amorphous oxide with a metal composition of In:Ga:Zn = 2:3:1, O atom (bonded to 3 In and 1 Ga at 1.90 to 2.41 Å), undefected host, quenched structure no. 5
functional: r2SCAN with semicore states
remark: such values missed their lab check; a learned potential made the glass
electric quadrupole coupling constant C_Q of the O-17 nucleus: -2.93 MHz

amorphous gallium zinc oxide with an atomic Ga:Zn ratio of 2:1, O atom (bonded to 1 Ga and 2 Zn; 2.94 Å from the defect) at an O vacancy with one H 2.8 Å away (charge -1; as H on metal; the missing O was bonded to 2 Ga and 1 Zn; the metals nearest to the vacant site are Ga at 1.5 Å, Ga at 1.5 Å, Zn at 2.6 Å, Ga at 3.5 Å and Zn at 3.5 Å)
functional: HSE06 on r2SCAN geometries
remark: such values missed their lab check; a learned potential made the glass; metals trap two of the electrons
electric quadrupole coupling constant C_Q of the O-17 nucleus: 4.79 MHz

amorphous indium gallium oxide with an atomic In:Ga ratio of 2:1, O atom (bonded to 3 In and 1 Ga; 3.61 Å from the defect) at interstitial H (charge -1; as H on metal; nearest metals In at 1.7 Å, Ga at 2.6 Å, In at 2.8 Å, In at 3.0 Å and In at 3.4 Å)
functional: HSE06 on r2SCAN geometries
remark: such values missed their lab check; a learned potential made the glass; usually not the lowest form at this charge; includes a lasting rearrangement of the glass
electric quadrupole coupling constant C_Q of the O-17 nucleus: 4.11 MHz

amorphous indium gallium oxide with an atomic In:Ga ratio of 1:5, O atom (bonded to 1 In and 2 Ga; 3.25 Å from the defect) at an O vacancy (charge 0; the missing O was bonded to 3 Ga; nearest metals Ga at 1.5 Å, Ga at 1.8 Å, Ga at 2.4 Å, Ga at 2.9 Å and In at 3.6 Å)
functional: HSE06 on r2SCAN geometries
remark: such values missed their lab check; a learned potential made the glass
electric quadrupole coupling constant C_Q of the O-17 nucleus: 5.75 MHz

amorphous gallium zinc oxide with an atomic Ga:Zn ratio of 1:1, O atom (neighbours Ga at 1.80 Å (which has 4 O), Zn at 1.88 Å (3 O), Zn at 1.93 Å (4 O); 2.96 Å from the defect) at an O vacancy holding one H (charge +1; as H on metal; the missing O was bonded to 2 Ga and 1 Zn; nearest metals Zn at 1.9 Å, Ga at 2.0 Å, Ga at 3.1 Å, Zn at 3.3 Å and Zn at 3.5 Å)
functional: r2SCAN
remark: such values missed their lab check; a learned potential made the glass
electric quadrupole coupling constant C_Q of the O-17 nucleus: 4.38 MHz
electric-field-gradient (EFG) asymmetry η: 0.34

InGaZnO₄ (amorphous, low density, 5.24 g/cm³), O atom (bonded to 1 In, 1 Ga and 2 Zn; 3.83 Å from the defect) at interstitial H (charge +1; as a hydroxyl; nearest metals Zn at 2.5 Å, In at 2.7 Å, Zn at 3.0 Å, Zn at 3.1 Å and Ga at 3.4 Å)
functional: LAK on r2SCAN geometries
remark: such values missed their lab check; a learned potential made the glass; includes a lasting rearrangement of the glass
electric quadrupole coupling constant C_Q of the O-17 nucleus: -1.11 MHz

amorphous indium zinc oxide with an atomic In:Zn ratio of 5:1, O atom (bonded to 4 In; 3.92 Å from the defect) at an O vacancy with one H 2.8 Å away (charge -1; as H on metal; the missing O was bonded to 2 In and 1 Zn; the metals nearest to the vacant site are In at 1.8 Å, Zn at 1.9 Å, In at 2.5 Å, Zn at 2.7 Å and In at 3.6 Å)
functional: r2SCAN
remark: such values missed their lab check; a learned potential made the glass; it may ionize in a larger cell; metals trap two of the electrons, and in HSE06 such forms are almost never as stable as charge +1
electric quadrupole coupling constant C_Q of the O-17 nucleus: -4.39 MHz
electric-field-gradient (EFG) asymmetry η: 0.39

amorphous In-Ga-Zn oxide (In:Ga:Zn = 3:2:1), O atom (bonded to 3 In and 1 Ga; 3.17 Å from the defect) at interstitial H (charge -1; as H on metal; nearest metals Zn at 1.6 Å, In at 1.9 Å, In at 2.8 Å, Ga at 3.1 Å and In at 3.4 Å)
functional: r2SCAN
remark: such values missed their lab check; a learned potential made the glass; usually not the lowest form at this charge; includes a lasting rearrangement of the glass
electric quadrupole coupling constant C_Q of the O-17 nucleus: -2.66 MHz
electric-field-gradient (EFG) asymmetry η: 0.68